When an O atom (bonded to 2 In and 2 Zn; 3.73 Å from the defect) at interstitial H (charge -1; as a hydroxyl; nearest metals In at 2.6 Å, In at 2.6 Å, Ga at 2.7 Å, Ga at 2.8 Å and In at 2.8 Å) in amorphous InGaZnO4 of low density (5.24 g/cm³) is calculated with DFT (r2SCAN) (remark: not checked against measurements; a learned potential made the glass; metals trap two of the electrons, and in HSE06 such forms are almost never as stable as charge +1; without the cell's charged background, about 0.2 eV higher per unit of positive charge; with the core hole its sign may differ), the O 1s XPS binding energy shift (initial-state approximation) referenced to the mean of all O sites in the defect-free film is 0.52 eV and the ΔE_B(O 1s, initial state) with respect to the same site in the defect-free cell is 0.06 eV. We ran DFT (r2SCAN) on an O atom (bonded to 3 In and 1 Zn; 3.82 Å from the defect) at interstitial H (charge -1; as a hydroxyl; nearest metals Ga at 2.4 Å, Zn at 2.5 Å, Ga at 2.8 Å, Ga at 2.9 Å and In at 3.0 Å) in amorphous 4:2:3 indium-gallium-zinc oxide (remark: not checked against measurements; a learned potential made the glass; it may ionize in a larger cell; metals trap two of the electrons, and in HSE06 such forms are almost never as stable as charge +1; includes a lasting rearrangement of the glass; without the cell's charged background, about 0.2 eV higher per unit of positive charge; with the core hole its sign may differ) and found that its O 1s XPS binding energy shift (initial-state approximation) referenced to the mean of all O sites in the defect-free film is 0.43 eV and its ΔE_B(O 1s, initial state) with respect to the same site in the defect-free cell is -0.07 eV. We ran DFT (r2SCAN) on an O atom (bonded to 4 Zn; 2.83 Å from the defect) at an O vacancy (charge +2; the missing O was bonded to 4 Zn; nearest metals Zn at 1.9 Å, Zn at 2.4 Å, Zn at 2.7 Å, Zn at 2.8 Å and Ga at 3.1 Å) in amorphous Ga-Zn-O with Ga:Zn = 1:5 (remark: not checked against measurements; a learned potential made the glass; includes a lasting rearrangement of the glass; without the cell's charged background, about 0.2 eV higher per unit of positive charge; with the core hole its sign may differ) and found that its O 1s XPS binding energy shift (initial-state approximation) referenced to the mean of all O sites in the defect-free film is -0.25 eV and its ΔE_B(O 1s, initial state) with respect to the same site in the defect-free cell is -0.21 eV. We ran DFT (r2SCAN) on an O atom (bonded to 3 Ga; 3.49 Å from the defect) at interstitial H (charge -1; as H on metal; nearest metals Ga at 1.6 Å, In at 2.5 Å, Ga at 3.0 Å, Ga at 3.2 Å and Ga at 3.5 Å) in amorphous In-Ga-O with In:Ga = 1:5 (remark: not checked against measurements; a learned potential made the glass; usually not the lowest form at this charge; without the cell's charged background, about 0.2 eV higher per unit of positive charge; with the core hole its sign may differ) and found that its O 1s XPS binding energy shift (initial-state approximation) referenced to the mean of all O sites in the defect-free film is -0.66 eV and its ΔE_B(O 1s, initial state) with respect to the same site in the defect-free cell is -0.33 eV. We ran DFT (r2SCAN) on an O atom (bonded to 2 In, 1 Ga and 1 Zn; 2.93 Å from the defect) at an O vacancy holding one H (charge -1; as H on metal; the missing O was bonded to 1 In, 1 Ga and 2 Zn; nearest metals Zn at 2.1 Å, In at 2.3 Å, Zn at 2.3 Å, Ga at 2.5 Å and Ga at 3.4 Å) in amorphous 1:1:2 indium-gallium-zinc oxide (remark: not checked against measurements; a learned potential made the glass; metals trap two of the electrons, and in HSE06 such forms are almost never as stable as charge +1; includes a lasting rearrangement of the glass; without the cell's charged background, about 0.2 eV higher per unit of positive charge; with the core hole its sign may differ) and found that its O 1s XPS binding energy shift (initial-state approximation) referenced to the mean of all O sites in the defect-free film is 0.33 eV and its ΔE_B(O 1s, initial state) with respect to the same site in the defect-free cell is 0.04 eV. We ran DFT (r2SCAN) on an O atom (bonded to 2 Ga; 1.95 Å from the defect) at interstitial H (charge +1; as a hydroxyl; nearest metals Ga at 2.6 Å, Zn at 2.6 Å, Ga at 2.6 Å, Ga at 2.9 Å and Ga at 3.3 Å) in amorphous 2:3:1 indium-gallium-zinc oxide (remark: not checked against measurements; a learned potential made the glass; without the cell's charged background, about 0.2 eV higher per unit of positive charge; with the core hole its sign may differ) and found that its O 1s XPS binding energy shift (initial-state approximation) referenced to the mean of all O sites in the defect-free film is -0.16 eV and its ΔE_B(O 1s, initial state) with respect to the same site in the defect-free cell is 0.56 eV. When an O atom (of a hydroxyl; neighbours Ga at 1.85 Å (which has 4 O), In at 2.16 Å (4 O); H at 1.007 Å; 1.01 Å from the defect) at an O vacancy holding two H (charge +2; as one H on metal and a hydroxyl; the missing O was bonded to 2 In, 1 Ga and 1 Zn; nearest metals In at 1.6 Å, Ga at 2.4 Å, In at 2.5 Å, Zn at 2.8 Å and In at 3.7 Å) in amorphous 4:1:1 indium-gallium-zinc oxide is calculated with DFT (r2SCAN) (remark: not checked against measurements; a learned potential made the glass; without the cell's charged background, about 0.2 eV higher per unit of positive charge; with the core hole its sign may differ), the O 1s XPS binding energy shift (initial-state approximation) referenced to the mean of all O sites in the defect-free film is 0.57 eV and the ΔE_B(O 1s, initial state) with respect to the same site in the defect-free cell is 0.98 eV. We ran DFT (r2SCAN) on an O atom (bonded to 2 In and 2 Zn; to 3 In and 1 Zn without the defect; 2.39 Å from the defect) at an O vacancy (charge 0; the missing O was bonded to 1 In and 3 Zn; nearest metals Zn at 1.5 Å, Zn at 1.7 Å, Zn at 1.7 Å, Zn at 2.7 Å and In at 3.0 Å) in amorphous In-Zn-O with In:Zn = 1:1 (remark: not checked against measurements; a learned potential made the glass; it may ionize in a larger cell; includes a lasting rearrangement of the glass; with the core hole its sign may differ) and found that its O 1s XPS binding energy shift (initial-state approximation) referenced to the mean of all O sites in the defect-free film is -0.38 eV and its ΔE_B(O 1s, initial state) with respect to the same site in the defect-free cell is -0.08 eV.